Computed values

Task: estimate the r²SCAN+rVV10 on rev-vdW-DF2 geometries result for an ordered monolayer of the alkyne C8H6 (R-C≡CH → RCC* + ½ H2, R = phenyl) on (111) face of bare silver (packing density 4.63 molecules/nm², 2 per supercell) (remark: this kind of calculation missed its lab check; such changes were mostly too negative).
Answer: change in work function on coating -1.48 eV

Q: What does rev-vdW-DF2 give for an ordered monolayer of the thiol C6HF5S (R-SH → RS* + H*, R = pentafluorophenyl, H* on a surface anion) on uncoated rutile-phase SnO2(110) (packing density 2.33 molecules/nm², 1 per supercell) (remark: this kind of calculation missed its lab check; sensitive to the slab's thickness; such changes were mostly too negative)?
A: The change in work function on coating (the step in the vacuum level, with no band bending) is -0.39 eV.

Q: What does rev-vdW-DF2 give for an ordered monolayer of the carboxylic acid C11H5F17O2 (R-COOH → RCOO* + H*, R = 1H,1H,2H,2H-perfluorodecyl, H* on a surface anion) on bare tetragonal SrTiO3(001), TiO2-ended (packing density 2.2 molecules/nm², 2 per supercell) (remark: this kind of calculation missed its lab check; such changes were mostly too negative)?
A: The change in work function on coating (the step in the vacuum level, with no band bending) is -0.28 eV.

Task: estimate the BEEF-vdW on rev-vdW-DF2 geometries result for an ordered monolayer of the phosphonic acid C11H26NO3P (R-PO(OH)2 → RPO3H* + H*, R = 11-aminoundecyl, H* on a surface anion) on adsorbate-free monoclinic WO3(001) surface (packing density 3.69 molecules/nm², 2 per supercell) (remark: this kind of calculation missed its lab check; such changes were mostly too negative; protons moved, so the layer isn't quite the equation's product).
Answer: change in work function on coating (the step in the vacuum level, with no band bending) -1.72 eV

Task: estimate the rev-vdW-DF2 result for an ordered monolayer of the alkyne C10H18 (R-C≡CH → RCC* + ½ H2, R = octyl) on clean RuAl(110) surface (packing density 5.32 molecules/nm², 2 per supercell) (remark: this kind of calculation missed its lab check; r2SCAN+rVV10's magnetism here may be an artefact; such changes were mostly too negative).
Answer: change in work function on coating -1.31 eV

Q: What does BEEF-vdW on rev-vdW-DF2 geometries give for an ordered monolayer of the carboxylic acid C12H25NO2 (R-COOH → RCOO* + ½ H2, R = 11-aminoundecyl) on bare Au(111) (5.49 molecules per nm², 2 per cell) (remark: this kind of calculation missed its lab check; such changes were mostly too negative; without the herringbone reconstruction)?
A: The change in work function on coating is -1.22 eV.

Task: estimate the rev-vdW-DF2 result for an ordered monolayer of the carboxylic acid C11H5F17O2 (R-COOH → RCOO* + ½ H2, R = 1H,1H,2H,2H-perfluorodecyl) on (110) face of bare copper (packing density 2.79 molecules/nm², 1 per supercell) (remark: this kind of calculation missed its lab check; such changes were mostly too negative; a thicker slab binds a little more weakly).
Answer: change in work function on coating 0.86 eV

Q: What does rev-vdW-DF2 give for an ordered monolayer of the sulfonic acid C10H5F17O3S (R-SO3H → RSO3* + ½ H2, R = 1H,1H,2H,2H-perfluorodecyl) on (110) face of bare tantalum (packing density 3.26 molecules/nm², 1 per supercell) (remark: this kind of calculation missed its lab check; such changes were mostly too negative)?
A: The change in work function on coating is -1.34 eV.